Simulation summary

MACE-MPA-0 (machine-learned potential) run on Hf4O16Si2SnTi [P-4m2, #115] finished: transverse elastic wave velocity in the polycrystal = 3.055 km/s, Debye characteristic temperature from elastic data = 447.2 K
vdW-DF-cx run on rutile O2Sn finished: calculated direct band gap = 0.716 eV; vs observed: band gap = 3.6 eV (bulk)
DFT-LDA run on TiS2 [P63/mmc], sheet, 2 layers finished: valence band maximum below the vacuum level = 6.6 eV
GLLB-SC run on As2Te3 [C2/m, #12], two-dimensional (2D) nanosheet, 2 layers finished: calculated direct band gap = 0.926 eV; vs observed: bulk As2Te3 (C2/m): band gap = 1.0 eV (298 K)